First-principles data

Zr$_{2}$Ta$_{2}$C$_{2}$PN [#123], m/n superlattice, m = 1, n = 1 by LAK (remark: doubtful: it includes the strain energy of another functional's geometry) -> formation enthalpy -0.74 eV/atom